TlGaO2 in Ima2, #46; MACE-MPA-0 (machine-learned potential); wavenumber of the lowest-lying optical phonon at the Brillouin zone centre (negative if imaginary) 45.98 1/cm
Ba3Sr3Mg2(100) surface in Immm, #71, 8.9 Å thick; DFT (r2SCAN); theoretical bandgap 0.00 eV